Calculated properties

a-SiBCN containing 8 at.% H (Si₂₈B₂₄N₅₄C₈H₁₀ cell), reaction B-C + HBr → B-Br + H-C of one molecule with one B-C bond, one typical scissile bond (1.65 Å), attack at B bearing 2 N and 1 C, leaving-group C attached to 3 B and 1 Si at 103°, 113° and 117° to the scissile bond | r2SCAN on r2SCAN+rVV10 geometries (remark: the same calculation in r2SCAN+rVV10 missed its lab check on reaction energies; the glass is a bond-switching model; this glass's gap and easiest reactions may be those of defects; the molecule splits at another bond first) | energy of the product minus that of the free molecule plus the empty glass: -0.50 eV
MgF₂(110), ligand transfer F* + SiCl4 → Cl* + SiFCl3, which hands Cl to a top Mg atom (originally bonded to 5 F), cell area 1.58 nm² | HSE06-D3(BJ)//r2SCAN+rVV10 (remark: not checked against measurements; the ligand ends on another atom) | energy change from the most tightly bound state found to the separated products: 0.98 eV
the reaction H2* + Cl* → HCl* + H* on Ru/Si-terminated CsCl-type RuSi(110) precovered with 8.2 Cl per nm², 0.97 nm² cell | optB88-vdW//rev-vdW-DF2 (remark: not checked against measurements; the layer rearranges into a higher form than its reference, and a lower one may exist; the surface itself rearranges; the layer rearranges into a lower form than its reference; the layer has a lower arrangement that the search missed; the search may have missed a lower arrangement of the layer) | reaction energy with each species adsorbed separately: 0.18 eV
clean GaP(110) slab, reaction Zn(CH3)2(g) → ZnCH3* + CH3* (dissociative adsorption; ZnCH3 goes to the P atom and CH3 to the Ga atom) at two bonded surface atoms (bare Ga and bare P), simulation cell of area 1.25 nm² | RPBE//r2SCAN+rVV10 (remark: not checked against measurements) | reaction energy from the separated reactants to the product, at the best site found: -0.51 eV
adsorbed CH₃CCHC(CH₂)O → adsorbed CH₃CCHCCH₂ + adsorbed O on θ-CuAl₂(101) with Al/Cu termination | RPBE//rev-vdW-DF2 (remark: not checked against measurements) | reaction energy with each species adsorbed separately: -0.69 eV
reaction Ti(CH3)* + H* → Ti* + CH4* on Si/Ti-terminated C54-TiSi2(131) (axes a < b < c) | optB88-vdW//rev-vdW-DF2 (remark: this method puts whole depositions too far uphill) | reaction energy with each species adsorbed separately: 0.09 eV
bare α-Al2O3(0001), ligand transfer O* + COCl2 → O-COCl* + Cl*, which hands Cl to a top Al atom (originally bonded to 3 O), 1.37 nm² cell | ωB97M-V//r2SCAN+rVV10 (remark: not checked against measurements; includes a rearrangement of the surface) | energy of the product relative to the separated reactants: -2.46 eV
Si0.5Ge0.5(100)-(2×1), with one H on each dimer atom, etch step (*Si)2(*SiH)GeH → the surface without it + GeH2(g) (GeH2 leaving, with its neighbour's H), at the Ge that starts bonded to H at 1.54, Si at 2.40, Si at 2.41 and Si at 2.44 Å, whose 2.41 Å bond breaks, whose 2.40 Å bond breaks, whose 2.44 Å bond breaks, 1.22 nm² cell | RPBE//r2SCAN+rVV10 (remark: r2SCAN+rVV10 missed its lab check on desorption; for the first to leave a perfect terrace; one random arrangement of the alloy; other bonds change too) | reaction energy E_rxn with the separated products as the final state: 4.41 eV